transition-state theory on optB88-vdW//r2SCAN+rVV10 gives the reaction Mo(cht)(CO)3 → Mo(cht)(CO)2* + CO* (Mo(cht)(CO)3 = tricarbonyl(cycloheptatriene)molybdenum) at a full inhibitor layer of aniline (bound by aniline → C6H6N* + ½ H2; 2.6 per nm²), less one molecule per cell, on bare Mo(110) (1.54 nm² cell, gas at 10 Pa) (remark: not checked against measurements; a spectator ligand has slipped on or left its metal; an unconfirmed saddle; the product can fall back, so it assumes a further step that takes 1 s; with estimated vibrations) a log10 of net reaction events per site per second at 150 °C, disregarding competing reactions of -13.6, a log10 of net reaction events per site per second at 250 °C, disregarding competing reactions of -10.9 and a log10 of net reaction events per site per second at 350 °C, disregarding competing reactions of -9.1.
rev-vdW-DF2//r2SCAN+rVV10 gives O3 on the unhydroxylated, clean rutile SnO2(110) slab (coverage 0.78 per nm², intact) (remark: depends on the slab's thickness) an adsorption energy E_ads (negative = exothermic) of -0.91 eV.
PBE0-D3(BJ)//ωB97X-D3(BJ) gives dissociative electron attachment to gas-phase TiOF2 yielding O⁻ and TiF2 (remark: not checked against measurements) a thermochemical threshold at 0 K of 5.12 eV.
HSE06 on r2SCAN geometries predicts that an O atom (bonded to 3 In and 1 Zn; 3.16 Å from the defect) at an O vacancy holding one H (charge +1; as H on metal; the missing O was bonded to 3 In; nearest metals In at 2.0 Å, In at 2.2 Å, In at 2.2 Å, Ga at 3.0 Å and Zn at 3.1 Å) in amorphous In-Ga-Zn oxide (In:Ga:Zn = 4:2:3) (remark: such values missed their lab check; a learned potential made the glass) has a ¹⁷O quadrupolar coupling constant C_Q of -4.00 MHz.
PBEsol (partly with r2SCAN force constants) + T-matrix and Boltzmann transport predicts that the point defect Er_{Zn} in wurtzite ZnO (charge +1, no free-carrier scattering, 1e20 defects/cm³, averaged over directions) (remark: the same calculation in r2SCAN missed its lab check on dopants that give free carriers; the defect's scattering is probably a little low) has a LTC at room temperature with a 20 nm boundary MFP of 8.69 W/m-K, a LTC at room temperature with a 100 nm boundary MFP of 14.7 W/m-K and a LTC at room temperature with a 1000 nm boundary MFP of 20.5 W/m-K.
HSE06 on r2SCAN geometries gives an O atom (bonded to 2 Ga and 1 Zn; to 1 In, 2 Ga and 1 Zn without the defect; 3.74 Å from the defect) at an O vacancy (charge +2; the missing O was bonded to 2 In and 1 Ga; nearest metals In at 2.1 Å, In at 2.2 Å, Ga at 2.2 Å, In at 3.2 Å and In at 3.9 Å) in amorphous mixed oxide of indium, gallium and zinc in the atomic proportions 4:1:1 (remark: such values missed their lab check; a learned potential made the glass) a ¹⁷O quadrupolar coupling constant C_Q of 4.91 MHz.
PBE0-D3(BJ) on r2SCAN+rVV10 geometries gives one H2 molecule in amorphous GeS2 (at one cell's lowest site, centred 3.36 Å from the nearest atom of the undisturbed glass, closest contact H to S 3.13 Å) (remark: not checked against measurements; a learned potential made the glass) a ΔE_sol (free gas → dissolved state, negative if exothermic) of -0.13 eV.
HSE06 ΔSCF on r2SCAN+rVV10 geometries gives a surface Zn atom (bonded to 3 O, and to C and Zn of the adsorbate; 1.4 Å below the adsorbate-free surface's top heavy atom) beside intact adsorbed ZnEt2 on clean amorphous InGaZnO4 surface (coverage 0.86 per nm²) (remark: its lab check passed, but had no case like this; one small patch, and a learned potential made the glass; at best metastable, as a reacted form is lower) a Zn 2p3/2 CLS relative to the substrate component of 0.21 eV.
r2SCAN+rVV10//rev-vdW-DF2 predicts that the elementary step SiF2CH3* + * → CH3* + SiF2* on Si-terminated TiSi2(111) in the C54 phase (remark: not checked against measurements) has a reaction energy with each species adsorbed separately of 0.33 eV.
ωB97M-V/SMD//B3LYP-D4 predicts that aqueous B–O hydrolysis (cluster: B(OH)2-OB(OH)2, model for: B2O3, reagent: H2O, assisting species: H3PO4) (3 further explicit waters, etchant at 1 mol/L, associative path) (remark: this method missed its lab check) has an electronic energy of the pre-reaction complex with respect to the separated reactants of -44.1 kJ mol⁻¹, an electronic energy ΔE of the first TS (formation of the boron-oxygen bond) with the isolated reactants as zero of -17.9 kJ mol⁻¹, an electronic energy of the intermediate adduct with respect to the isolated reactants of -36.4 kJ mol⁻¹, a ΔE_el(TS2, B–O cleavage + 2 H transfers) vs. separated reactants of -2.7 kJ mol⁻¹ and an electronic energy of the product complex relative to the isolated reactants of -49.3 kJ mol⁻¹.
ωB97X-D3(BJ) predicts that the transition state of the gas-phase reaction MoO2Br2 + B(OH)(OSiH3)2 → MoO(OB(OSiH3)2)(OH)Br2 (singlet path; second reactant: a molecular model of boron's hydroxyl; surface modeled: silica) has a magnitude of the imaginary vibrational frequency of 1052 cm-1 and a q_Hirshfeld (first reactant fragment) of 0.19 e.
ωB97M-V gives the gas-phase reaction Sc(iPr-amd)3 + H2O → Sc(OH)(iPr-amd)2 + HiPr-amd (iPr-amd: N,N'-diisopropylacetamidinato) an absolute value of the TS imaginary frequency of 150 cm-1, a TS O-H bond distance (cleaving bond) of 1.088 angstrom, a TS Sc-N bond distance (cleaving bond) of 2.919 angstrom, a transition-state N-H bond length (bond being formed) of 1.428 angstrom and a transition-state Sc-O bond length (bond being formed) of 2.203 angstrom.
r2SCAN+rVV10 predicts that Au single atom on free-standing 1L h-BN with a four-atom vacancy cluster (one N plus three neighbours) whose 6 rim atoms are substituted by O (where it lands) (remark: this method missed its lab check) has an atom-to-midplane distance of the sheet of 1.74 angstrom.
ωB97M-V//ωB97X-D3(BJ) predicts that gaseous Ru(CO)2(PH3) (name: dicarbonyl(phosphine)ruthenium) (remark: not checked against measurements; unsure, as CCSD(T) disagrees) has an adiabatic IE of 6.57 eV.
HSE06 on r2SCAN+rVV10 geometries predicts that a free-standing (011) film of 8 cation layers cut from polar orthorhombic (Pca21) Hf0.5Zr0.5O2 (polar axis c, Hf and Zr in alternate planes, with 2 × (F⁻ added on the positive face and O replaced by F on the negative face) per 37 Å² cell, faces named by its polarization as cut) (remark: not checked against measurements) has a bulk energy of the parent phase with respect to monoclinic P21/c bulk of 66.5 meV per cation.
HSE06 on r2SCAN geometries gives a Ga atom (bonded to 5 O; 2.76 Å from the defect) at an O vacancy holding one H (charge +1; as H on metal; the missing O was bonded to 1 In and 2 Ga; nearest metals Ga at 1.7 Å, In at 2.0 Å, Ga at 2.8 Å, Ga at 2.9 Å and Ga at 3.3 Å) in amorphous mixed oxide of indium, gallium and zinc in the atomic proportions 2:3:1 (remark: such values missed their lab check; a learned potential made the glass) a ⁷¹Ga QCC (C_Q) of -17.0 MHz.
ωB97M-V/SMD//B3LYP-D4 with no outer waters gives Bi(H2O2)(OH)(H2O)4²⁺ (aq) (distorted pentagonal pyramidal, singlet, ligand bound by 1 OH, protonated at O and coordinated O; ligand, in any protonation state: peroxide) a Wiberg bond order from Bi to the ligand's OH of 0.17, a bond order between bismuth and coordinated OH⁻ from Wiberg analysis of 0.70, a smallest Bi–O(water) Wiberg bond index (WBI) of 0.24 and a greatest Bi–O_w Wiberg index among the water ligands of 0.28.
LC-ωPBE-D3(BJ)/SMD//B3LYP-D4 gives the reaction H2O2 + GeHF(GeH3)2 → H2O + GeHF(GeH3)(OGeH3) in aqueous solution (undissociated molecules at 1 mol/L in pure water, no explicit solvent) (remark: checked against only a few measurements) a reaction Gibbs energy Δ_rG at 25 °C of -366.1 kJ mol⁻¹.
transition-state theory on rev-vdW-DF2//r2SCAN+rVV10 gives bis(ethylbenzene)molybdenum adsorbed on a full inhibitor layer of trimethoxy(propyl)silane (bound by Si(nPr)(OMe)3 → SiC5H13O2* + CH3O*; 1.7 per nm²), less one molecule per cell, on clean TiN (100) facet (1.78 nm² cell) (remark: not checked against measurements; its electronic state is in doubt; with estimated vibrations) an activation energy of non-dissociative desorption at 250 °C (Arrhenius) of 0.69 eV, a lg(k_des/s⁻¹), molecular desorption, T = 150 °C of 10.2, a lg(k_des/s⁻¹), molecular desorption, T = 250 °C of 11.8 and a lg(k_des/s⁻¹), molecular desorption, T = 350 °C of 12.8.
PBEsol gives C (Si site) at the Si-term. CoSi2(111)/Si-term. 3C-SiC(111) coincidence interface (one solute atom per 1.10 nm², matched at 9:13 surface cells, rotated by 13.9°, SiC strained by 1.5% and 1.5%) (remark: the same calculation in r2SCAN missed its lab check; an idealized interface, with no sites tried inside the SiC) a Rice-Wang change in work of separation per solute atom, solute on the CoSi2 fracture surface (negative if embrittling) of 0.76 eV.
HSE06 gives Pt on Si's site in alpha-quartz SiO2 (P3221) (net spin 1 μB at charge -1 and 0 μB at charge -2, in a metastable form at charge -2) a ΔQ in the one-dimensional configuration coordinate diagram (-1/-2) of 3.10 amu^½ Å and a largest shift in atomic position between the relaxed -1 and -2 charge states of 0.32 angstrom.
r²SCAN gives an O atom (neighbours Ga at 1.93 Å (which has 4 O), Ga at 2.17 Å (6 O), In at 2.19 Å (6 O), In at 2.36 Å (6 O); 2.62 Å from the defect) at an O vacancy holding two H (charge +1; as H2; the missing O was bonded to 3 Ga; nearest metals Ga at 2.2 Å, Ga at 2.2 Å, Ga at 2.5 Å, In at 3.5 Å and Ga at 3.7 Å) in indium gallium oxide (amorphous, 1 In per 5 Ga) (remark: not checked against measurements; a learned potential made the glass; it may ionize in a larger cell; this form is never the stable one in HSE06) a ¹⁷O isotropic hfcc of -45.7 MHz, a ¹⁷O hyperfine coupling A_xx (smallest-magnitude principal value) of -37.4 MHz, an intermediate-magnitude principal component of the oxygen-17 hyperfine interaction of -37.5 MHz and a largest-magnitude principal value of the ¹⁷O hyperfine tensor of -62.0 MHz.
RPBE//rev-vdW-DF2 predicts that the reaction Ru(C2H5)Cp(CO)2* → Ru(C2H4)Cp(CO)2* + H* on Ru(0001) precovered with 5.0 C2H5 per nm² (1.59 nm² cell) (remark: the layer rearranges into a higher form than its reference, and a lower one may exist; the search may have missed a lower arrangement of the layer; it binds differently on the clean surface) has a transition-state destabilisation relative to the clean surface, both energies referenced to the gas (positive = less stable) of 3.42 eV.
r2SCAN+rVV10 gives the band of the Si-H stretch of SiH bonded to three C (one mode per cell) at the reacting site before the step SiH2(g) + H* → SiH3* (at a surface Si atom at a step's edge; with very narrow terraces) on hydrogen-terminated 4H-SiC(000-1) surface with bilayer-high steps (2.6 nm² cell) an average interatomic distance in the bonds that stretch of 1.496 angstrom and a Cartesian force constant of the bonded pair projected onto the bond axis of 14.9 eV/Å².
r2SCAN+rVV10 predicts that tin-doped Hf0.5Zr0.5O2 in the polar Pca2_1 phase, Sn on 18.8% of cation sites (stress-free, one quasi-random Hf13Zr13Sn6O64 cell, single domain, axis 1 the long one and 3 along the polarization as counted from fluorite) (remark: not checked against measurements) has a stiffness matrix element C44 of 88 GPa, a stiffness matrix element C55 of 68 GPa and a stiffness matrix element C66 of 120 GPa.
HSE06 predicts that the point defect K_{Ga} in wurtzite GaN (P63mc, no. 186) (in its lowest form at each charge) (remark: not checked against measurements) has a relaxation volume ΔV_rel of the -1 charge state, Fermi energy at the valence band edge of 15.2 Å3, a relaxation volume of the defect with charge -1, electron chemical potential at the CBM of 9.1 Å3, a linear strain dependence of the formation energy under in-plane biaxial tension on (001), defect charge -1, Fermi level pinned at the valence band edge of -290 meV/%, a strain derivative of the defect formation energy for uniaxial stress along [100] (tensile strain positive), charge state -1, E_F at the VBM, minimum over defect orientations of -103 meV/% and a max. dE_f/dε over orientations (uniaxial stress ∥ [100], tensile ε > 0, q = -1, E_F = E_VBM) of -90 meV/%.
scalar-relativistic PBE0 gives an isolated neutral Cl–Ca atom pair (lowest electronic state found, relative to the separate atoms) (remark: not checked against measurements) an interaction potential at an internuclear distance of 0.15 Å of 11741.2 eV, an interaction potential at an internuclear distance of 0.2 Å of 6742.3 eV, an interaction potential at an internuclear distance of 0.25 Å of 4313.0 eV, an interaction potential at an internuclear distance of 0.3 Å of 2937.4 eV, an interaction potential at an internuclear distance of 0.35 Å of 2016.6 eV and an interaction potential at an internuclear distance of 0.4 Å of 1430.1 eV.
RPBE//rev-vdW-DF2 gives c-[CCCHCHCHCH] adsorbed on RuAl(100) with Al termination (remark: the same calculation in rev-vdW-DF2 missed its lab check) a formation energy referenced to gas-phase CH4 and H2 of 7.76 eV.
LDA on r2SCAN geometries predicts that slip by [100] on (011) in WSi2 (I4/mmm) (between atomic planes 0.99 Å apart, under 2% compressive biaxial strain in the plane) (remark: not checked against measurements) has a γ_us (normal relaxation only) of 2288 mJ/m².
LDA predicts that anatase TiO2 with 2 Al for Ti and 2 interstitial H in 8 formula units (lowest arrangement found, stress-free, space group P21, the ideal anatase cell's axes a ≤ b, single domain at 0 K and fixed strain) (remark: the same calculation in r2SCAN+rVV10 missed its lab check) has a large-signal permittivity along b over ±1 MV/cm of 32.1, an induced dipole moment per unit volume along b at 1 MV/cm (dielectrically stiffer sense) of 2.75 μC cm⁻², a volumetric capacitive energy density at 1 MV cm⁻¹ along b, for the field sign giving the smaller induced polarization of 1.37 J/cm³, an electric-field-induced polarisation under 1 MV/cm in the more polarisable sense of the b axis of 2.76 μC cm⁻² and a b-axis energy storage density (ESD) at 1 MV/cm in the softer sense of 1.38 J/cm³.
B2GP-PLYP-D3(BJ)//ωB97X-D3(BJ) gives dissociative electron attachment to gas-phase RuH2(CO)4 yielding H⁻ and RuH(CO)4 (remark: not checked against measurements) a thermochemical threshold at 0 K of 2.49 eV.
ωB97X-D3(BJ) predicts that the product complex of the gas-phase protolysis Ni(CH2CHCH2)Cp + HCOOH → Ni(HCOO)Cp + CH3CHCH2 (singlet) has a d(H–C) for the bond formed by the reaction of 1.10 angstrom and a MBO of the H–C bond that forms in the reaction of 0.95.